Calculated properties

NaPbVCl6 (space group P312) | r2SCAN+U+rVV10 | magnetic moment 0.00 μ_B/atom
Ba2LaNbO6 (space group C2/m) | DFT-r2SCAN | second-order elastic constant C46 -9.0 GPa
Ba2CoIrGa6 (space group R-3m) | DFT-r2SCAN | average interband ε₂ between 800 and 2500 nm 25
Ni3Rh2 (space group Immm) | DFT-r2SCAN | average interband ε₂ between 800 and 2500 nm 58
Ca4Zn2In (space group R-3m) | DFT-r2SCAN | mean net atomic charge of Ca from Bader analysis 1.24 e | mean net atomic charge of Zn from Bader analysis -1.71 e | mean net atomic charge of In from Bader analysis -1.53 e
α-HgCrO4 | DFT-HSE06 | computed energy band gap 3.00 eV
Hf2VRu5B2 (space group P4/mbm) | DFT-r2SCAN | electronic density of states N(E_F) with SO coupling 0.32 per eV per atom | cohesive energy including spin-orbit coupling 6.68 eV atom⁻¹
Rb2CrBr2Cl2 (space group Cmce) | DFT-HSE06 | magnitude of the largest Cr magnetic moment within atomic spheres 3.47 Bohr magnetons
Ca2RhIr3Ga4 (space group P-4m2) | DFT-r2SCAN | imaginary part of the interband dielectric function at 3 eV 11 | imaginary part of the interband dielectric function at 5 eV 4.7
Ti3InC2 MAX phase | DFT-r2SCAN | d_NN(Ti–C) 2.08 Å | d_NN(Ti–In) 3.03 Å
Ba2(Se2O5)(SeO3) (space group P-1) | DFT-r2SCAN | splitting of the top two valence bands 0.00 eV
Cs2MnNbSe4 (space group Fddd) | r2SCAN+rVV10 | magnetization 0.17 T